crystal & functional & conduction-band edge of MgS above that of ZnS₀.₆₂₅Te₀.₃₇₅ [eV] & valence-band edge of ZnS₀.₆₂₅Te₀.₃₇₅ above that of MgS [eV] & calculated energy gap of ZnS₀.₆₂₅Te₀.₃₇₅ [eV] & calculated energy gap of MgS [eV] \\
\hline
ZnS0.625Te0.375/MgS on GaAs(001) & HSE06 + SOC & 0.416 & 2.09 & 2.03 & 4.53 \\